{"formula": "one Cl atom on a free-standing hexagonal BN monolayer with one N atom and its three nearest neighbours removed and each of the 6 pore-edge atoms saturated by one H", "xc": "HSE06-D3(BJ) on r²SCAN+rVV10 geometries", "remark": "r2SCAN+rVV10 missed the one such barrier measured; partly strain, at r2SCAN+rVV10's lattice constant", "relative energy ΔE at the permeation TS (vs. free atom) [eV]": 0.69, "transition-state energy for passing through the sheet, relative to ½ Cl₂ [eV]": 2.00, "energy relative to an adatom on the pristine sheet, at the transition state for passing through [eV]": 1.19}
{"formula": "one F atom on free-standing monolayer 1H-WSe2 with two Se vacancies, one in each face and as close as they can be", "xc": "rev-vdW-DF2 on r²SCAN+rVV10 geometries", "remark": "r2SCAN+rVV10 missed the one such barrier measured; bonds of the sheet break open; partly strain, at r2SCAN+rVV10's lattice constant", "relative energy ΔE at the permeation TS (vs. free atom) [eV]": -1.96, "transition-state energy for passing through the sheet, relative to ½ F₂ [eV]": -0.78, "energy relative to an adatom on the pristine sheet, at the transition state for passing through [eV]": -0.02}
{"formula": "InSe monolayer, free-standing, with one top-side Se point vacancy and one Ga atom", "xc": "rev-vdW-DF2 on r²SCAN+rVV10 geometries", "remark": "the same calculation in r2SCAN+rVV10 missed its lab check", "E_TS (through-sheet penetration, free atom = 0) [eV]": -0.36, "transition-state energy for passing through the sheet, relative to an adatom on the pristine sheet [eV]": 1.00}
{"formula": "one N atom on free-standing graphene with a divacancy rebuilt as three pentagons and three heptagons", "xc": "HSE06-D3(BJ) on r²SCAN+rVV10 geometries", "remark": "r2SCAN+rVV10 missed the one such barrier measured; bonds of the sheet break open; partly strain, at r2SCAN+rVV10's lattice constant", "relative energy ΔE at the permeation TS (vs. free atom) [eV]": -3.89, "transition-state energy for passing through the sheet, relative to ½ N₂ [eV]": 0.98, "energy relative to an adatom on the pristine sheet, at the transition state for passing through [eV]": -3.48}